Calculations on HfInMg2 in P4/mmm with SOGGA11 yield a θ_D from the mean sound velocity of 290.7 K.
Calculations on As4CdGa2Si in I-42m with LDA yield a θ_D from the mean sound velocity of 322.9 K.
With PBEsol, we obtain for BClLa2 in R-3m a θ_D from the mean sound velocity of 265.2 K.
With HSE06, we obtain for CCrTa in P3m1 a θ_D from the mean sound velocity of 528.8 K.
Calculations on MgZrZn2 in P4/mmm with PBEsol yield a θ_D from the mean sound velocity of 337.5 K.
With PBEsol, we obtain for O6PtSrW in P312 a θ_D from the mean sound velocity of 316.8 K.
With PET-OMat-S (machine-learned potential), we obtain for CMnN2 in P-6m2 a θ_D from the mean sound velocity of 536.2 K.
With PBEsol, we obtain for BaN2Ti in I-42d a θ_D from the mean sound velocity of 333.0 K.
With PBEsol, we obtain for O3SbY in R3m a θ_D from the mean sound velocity of 284.4 K.
With PBEsol, we obtain for HgInF5 in Cmcm a θ_D from the mean sound velocity of 211.8 K.
Calculations on AlGaS2SeTeZn in P1 with HISS yield a θ_D from the mean sound velocity of 295.6 K.
With PBEsol, we obtain for Cd2InLiSe4 in I-42m a θ_D from the mean sound velocity of 186.0 K.
Calculations on La3Au3BiSbPH3 in R3 with SevenNet-0+D3(BJ) (machine-learned potential) yield a θ_D from the mean sound velocity of 155.1 K.
Calculations on AgInLaPd in R3m with PBEsol yield a θ_D from the mean sound velocity of 203.9 K.
With HSE06, we obtain for B2O3S3SrZr in P1 a θ_D from the mean sound velocity of 384.5 K.
With HSE06, we obtain for AgBr2Li4N in R-3m a θ_D from the mean sound velocity of 269.5 K.
With LDA, we obtain for Cs3KH4 in Cmmm a θ_D from the mean sound velocity of 174.6 K.
Calculations on N3Na in I4/mcm with PBEsol yield a θ_D from the mean sound velocity of 392.9 K.
Calculations on Mg4STe3 in P3m1 with PBEsol yield a θ_D from the mean sound velocity of 197.4 K.
Calculations on CdSeTe4Zn4 in R3m with PBEsol yield a θ_D from the mean sound velocity of 212.8 K.
With N12, we obtain for GePV in I4mm a θ_D from the mean sound velocity of 634.8 K.
Calculations on InPSr in P3m1 with PBEsol yield a θ_D from the mean sound velocity of 257.4 K.
With PBEsol, we obtain for MgPbSe3Sn in Imm2 a θ_D from the mean sound velocity of 231.9 K.
With r2SCAN, we obtain for As2Cl3F5Rb2 in P1 a θ_D from the mean sound velocity of 101.8 K.